[DFT-PBEsol] diffusion of the Al self-interstitial along the Σ11 (113)[1-10] symmetric tilt grain boundary in L12 Al3Sc (remark: not checked against measurements): energy barrier to migration along [11̄0] = 0.71 eV, energy barrier to migration along [332̄] = 0.75 eV, migration barrier along the easiest direction, referenced to bulk = 0.67 eV, migration barrier in the easiest direction minus the bulk's, plus the segregation energy = -0.81 eV
[DFT (r2SCAN)] orthorhombic NiSi (space group #62), titanium diffusing by the vacancy mechanism, at a Ni lattice site with a paired Ni vacancy, cell axes ordered b < a < c (remark: not checked against measurements; an upper bound; activation energies built on it missed their lab check): activation energy for migration in the [010] direction = 2.13 eV, upper bound on the migration barrier for three-dimensional diffusion = 2.70 eV, energy of the highest solute–vacancy exchange transition state above the lowest-energy solute–vacancy pair = 0.88 eV
[DFT-PBEsol] Al vacancy on Al-terminated A15 Mo3Al(111), non-reconstructed surface, lowest-γ termination (remark: the same calculation in r2SCAN missed its lab check on pure metals' adatoms; its lowest form is Al vacancy plus Al on Mo's site plus Mo on Al's site; this ideal face wouldn't be stable in equilibrium): barrier height for migration = 2.54 eV, Q (E_f + E_m) for the stoichiometric crystal at 300 °C = 2.96 eV, migration barrier counted from the lowest metastable state on its path = 2.01 eV
[DFT (r2SCAN)] fcc Au, V_Au migration, path: a nearest-neighbour hop: barrier height for migration = 0.50 eV
[RPBE on r2SCAN geometries] Rh (space group Fm-3m), La migration by the vacancy mechanism, on Rh's site, paired with a vacancy of Rh (remark: not checked against measurements): barrier to long-range 3D migration = 1.86 eV, energy of the highest solute–vacancy exchange transition state above the lowest-energy solute–vacancy pair = 1.86 eV, vacancy–solute binding energy, positive for attraction = 1.10 eV
[DFT (r2SCAN)] Al surface vacancy on CsCl-structured ScAl(100) with Al termination, non-reconstructed surface, lowest-γ termination (remark: this method missed its lab check on pure metals' adatoms; uses lower magnetic states in which it wasn't relaxed): barrier height for migration = 1.25 eV, Q (E_f + E_m) for the stoichiometric crystal at 300 °C = 1.71 eV
[DFT-PBEsol] the Al vacancy on Al/Zr-terminated L12 Zr3Al(110), ideal cut, lowest-energy termination (remark: the same calculation in r2SCAN missed its lab check on pure metals' adatoms; a lower path may exist; this ideal face wouldn't be stable in equilibrium): migration energy barrier in the [001] direction = 1.31 eV
[DFT (r2SCAN)] diamond cubic Si (space group Fd-3m), Cr migration by the interstitial mechanism, path: the lowest for long-range travel, charge +1: barrier height for migration = 0.78 eV
[DFT (r2SCAN)] diffusion of the Al vacancy along the Σ7 (321)[-111] symmetric tilt grain boundary in CsCl-type RuAl (remark: not checked against measurements): energy barrier to migration along [1̄11] = 2.63 eV, energy barrier to migration along [14̄5] = 2.87 eV
[RPBE on r2SCAN geometries] W (space group Pm-3n), W migration by the vacancy mechanism, self-diffusion (remark: not checked against measurements): barrier to long-range 3D migration = 2.77 eV
[optB86b-vdW on r2SCAN geometries] Re (space group P63/mmc), W migration by the vacancy mechanism, on Re's site, paired with a vacancy of Re (remark: not checked against measurements): barrier to long-range 3D migration = 1.72 eV, energy of the highest solute–vacancy exchange transition state above the lowest-energy solute–vacancy pair = 1.12 eV, vacancy–solute binding energy, positive for attraction = 0.09 eV
[DFT-PBEsol] anatase TiO₂, Siᵢ diffusion, path: the lowest for long-range travel, charge +4 (remark: not checked against measurements): barrier height for migration = 1.51 eV, migration volume (positive if pressure raises the barrier) = -2.1 Å^3, dE_m/dε for in-plane biaxial strain, (001) plane (ε > 0 in tension) = -29 meV/%, lower limit over orientations of the slope of hopping barrier versus tensile strain, uniaxial loading along [100] = -27 meV/%, maximum strain derivative of the migration barrier over orientations, uniaxial stress along [100] (tensile strain positive) = 3 meV/%
[RPBE on r2SCAN geometries] hexagonal V₂AlC (space group #194), Coᵢ diffusion (remark: not checked against measurements): migration energy in the (001) plane = 0.39 eV, upper bound on the migration barrier for three-dimensional diffusion = 4.90 eV, highest saddle-point energy along the Co diffusion path relative to bulk Co = 2.43 eV
[HSE06 on r2SCAN geometries] trigonal Ta₂N (space group #162), molybdenum diffusing by the vacancy mechanism, substituting for Ta, as a complex with a vacant Ta site (remark: not checked against measurements; a hybrid on so coarse a k-mesh is unreliable in a metal; activation energies built on it missed their lab check): migration energy in the (001) plane = 3.83 eV
[DFT-PBEsol] β-Si₃N₄, Feᵢ diffusion, path: the lowest for long-range travel along one line, charge 0 (remark: not checked against measurements): barrier height for migration = 0.30 eV, migration volume (positive if pressure raises the barrier) = 2.0 Å^3
[RPBE] fcc Ir (space group Fm-3m), Ag migration by the vacancy mechanism, path: the lowest for long-range travel, on Ir's site, paired with a vacancy of Ir: barrier height for migration = 2.53 eV
[DFT (r2SCAN)] theta-TaN, tantalum-vacancy-assisted migration of tantalum-site manganese, path: the lowest for long-range travel within one plane (remark: not checked against measurements): barrier height for migration = 3.12 eV, migration volume (positive if pressure raises the barrier) = 3.1 Å^3, dE_m/dε for in-plane biaxial strain, (001) plane (ε > 0 in tension) = -176 meV/%, lower limit over orientations of the slope of hopping barrier versus tensile strain, uniaxial loading along [100] = -105 meV/%, maximum strain derivative of the migration barrier over orientations, uniaxial stress along [100] (tensile strain positive) = 24 meV/%
[DFT-PBEsol] orthorhombic Al₂Ti (space group #65), Al–vacancy pair on the Ti sublattice, a < b setting (remark: the same calculation in r2SCAN missed its lab check on diffusion in compounds): activation energy for migration along [100] = 2.30 eV, total activation enthalpy of diffusion along [100], ΔH_f + ΔH_m, at stoichiometry and 300 °C = 4.70 eV, migration energy E_m (∥ c) = 2.85 eV, defect formation energy plus migration barrier along the c axis, stoichiometric crystal at 300 °C = 5.25 eV, diffusion barrier along [001] with the lowest metastable state along the pathway as the energy zero = 2.69 eV
[RPBE on r2SCAN geometries] tetragonal CuAl₂ (space group #140), ruthenium diffusing by the vacancy mechanism, substituting for Al, as a complex with a vacant Al site (remark: not checked against measurements; a lower resting form in this method isn't counted; an upper bound; activation energies built on it missed their lab check): barrier to long-range 3D migration = 0.85 eV, energy of the highest solute–vacancy exchange transition state above the lowest-energy solute–vacancy pair = 0.85 eV
[DFT-PBEsol] ZB GaAs, Mnᵢ diffusion, path: the lowest for long-range travel, charge +2: barrier height for migration = 0.67 eV
[optB86b-vdW on r2SCAN geometries] cubic TiC (space group #225), Agᵢ diffusion (remark: not checked against measurements): barrier to long-range 3D migration = 3.90 eV, highest saddle-point energy along the Ag diffusion path relative to bulk Ag = 11.55 eV, energy cost of the true interstitial over the most stable form, where it replaces a host atom on its site = 3.32 eV, interstitial migration energy E_m along a path that never takes a substitutional site = 0.83 eV
[DFT-PBEsol] diffusion of the Si self-interstitial along the (101) twin boundary in C54 TiSi2, axis convention a < b < c (shortest to longest) (remark: not checked against measurements): energy barrier to migration along [010] = 0.39 eV
[DFT-PBEsol] Pd2Si (space group P-62m), Si on Pd's site paired with one Pd vacancy (remark: the same calculation in r2SCAN missed its lab check on diffusion in compounds; its lowest form is 2 × Pd vacancy plus Si interstitial; a lower path may exist; may depend on the cell's size; the crystal distorts easily, so it may depend on the cell): migration energy E_m (∥ c) = 1.32 eV, diffusion barrier along [001] with the lowest metastable state along the pathway as the energy zero = 1.23 eV, transition-state energy for migration along the c axis, referenced to the unreconstructed defect = 1.03 eV
[DFT (r2SCAN)] diffusion of the O vacancy in bulk monoclinic HfO2, defect charge state +2 (remark: not checked against measurements; no finite-size charge correction): migration energy (E_m) = 0.81 eV
[DFT-PBEsol] diffusion of the Ni self-interstitial in bulk NiAl (remark: the same calculation in r2SCAN missed its lab check): migration energy (E_m) = 0.20 eV
[DFT-PBEsol] zinc blende InP, Snᵢ diffusion, path: the lowest for long-range travel, charge +2: barrier height for migration = 0.97 eV
[DFT-PBEsol] Zr adatom on ZrSi₂(021) (C49 structure, Si-terminated), surface atoms displaced to the lowest-energy structure found in the as-cut cell (remark: the same calculation in r2SCAN missed its lab check on pure metals' adatoms; uses lower magnetic states in which it wasn't relaxed): migration energy barrier in the [100] direction = 1.08 eV, Arrhenius activation energy for diffusion (formation + migration) in direction [100], stoichiometric material at 300 °C = 3.02 eV
[hybrid DFT (HSE06)] cubic CaF₂ (space group #225), Liᵢ diffusion, path: the lowest for long-range travel, charge +1 (remark: not checked against measurements): barrier height for migration = 1.07 eV, migration volume (positive if pressure raises the barrier) = 8.0 Å^3, dE_m/dε for in-plane biaxial strain, (001) plane (ε > 0 in tension, min. over orientations) = -64 meV/%, strain derivative of the migration barrier for biaxial strain in the (001) plane (tensile positive), maximum over orientations = -61 meV/%, lower limit over orientations of the slope of hopping barrier versus tensile strain, uniaxial loading along [110] = -60 meV/%, maximum strain derivative of the migration barrier over orientations, uniaxial stress along [110] (tensile strain positive) = 29 meV/%
[DFT (r2SCAN)] Zr adatom on Al-terminated D023 Al3Zr(112), non-reconstructed surface, lowest-γ termination (remark: this method missed its lab check on pure metals' adatoms; a lower path may exist; may include the magnetism of the slab's underside; uses lower magnetic states in which it wasn't relaxed): migration barrier perpendicular to [1̄10] = 2.03 eV, Q_⊥ (E_f + E_m) for diffusion perpendicular to [1̄10], stoichiometric crystal at 300 °C = 3.73 eV
[RPBE on r2SCAN geometries] tetragonal WSi₂ (space group #139), copper diffusing by the vacancy mechanism, substituting for W, as a complex with a vacant W site (remark: not checked against measurements; an upper bound; activation energies built on it missed their lab check): migration energy in the (001) plane = 6.52 eV, upper bound on the migration barrier for three-dimensional diffusion = 7.00 eV, energy of the highest solute–vacancy exchange transition state above the lowest-energy solute–vacancy pair = 2.19 eV
[DFT (r2SCAN)] tetragonal Zr₂Si (space group #140), Zr–vacancy pair on the Si sublattice (remark: this method missed its lab check on diffusion in compounds): migration energy E_m (∥ c) = 2.26 eV, defect formation energy plus migration barrier along the c axis, stoichiometric crystal at 300 °C = 7.64 eV, diffusion barrier along [001] with the lowest metastable state along the pathway as the energy zero = 1.70 eV
[RPBE on r2SCAN geometries] TiN (space group Fm-3m), Si migration by the vacancy mechanism, on Ti's site, paired with a vacancy of Ti (remark: not checked against measurements; activation energies built on it missed their lab check): barrier to long-range 3D migration = 3.31 eV, energy of the highest solute–vacancy exchange transition state above the lowest-energy solute–vacancy pair = 1.43 eV